DFT results

HSE run on barium lanthanum yttrium oxide Ba3La2Y2O9 (R3, #146) finished: E_f = -3.28 eV/atom
HSE run on Ga6P2As3Sb (Cm, #8) finished: E_f = -0.41 eV/atom
PET-OMAD-S (machine-learned potential) run on lanthanum molybdenum nitride LaMoN3 (P2_1/m, #11) finished: E_f = -0.83 eV/atom
r2SCAN+rVV10 run on Al5PNAsSb2 (Cm, #8) (remark: doubtful: it includes the strain energy of another functional's geometry) finished: E_f = -0.44 eV/atom
LDA run on titanium disulphide (TiS2) (P6_3mc, #186) (remark: doubtful: it includes the strain energy of another functional's geometry) finished: E_f = -1.45 eV/atom; vs expt.: TiS2 (P-3m1): formation enthalpy -407.1 kJ/mol (298 K)
GGA-PBEsol run on Sn3PbSSeTe2 (I4mm, #107) finished: E_f = -0.35 eV/atom
r²SCAN run on Rb2PBr5 (I4mm, #107) finished: E_f = -1.30 eV/atom
HSE run on Ta4C2SbAs (P-6m2, #187) (remark: doubtful: it includes the strain energy of another functional's geometry) finished: E_f = -0.58 eV/atom